Calculated properties

Li2HgGeS2Se2 [No. 42]
functional: GLLB-SC
remark: doubtful
hole effective mass (harmonic mean over directions): 1.136 mₑ